We ran r²SCAN on the (10-12) surface plane of Ca6FeN5 (P63/mcm) (Ca-terminated, with N, Ca, N, Ca and Fe beneath) and found that its isotropic surface stress f (tensile positive) is 0.8 N/m.